Calculated properties

Calculations on Cu3ZnBeO5 (Cm) with r2SCAN+U yield a largest atomic moment of 0.64 μB, a magnetisation of 0.00 T and a lead of parallel spins over the best other order of -19 meV per magnetic atom.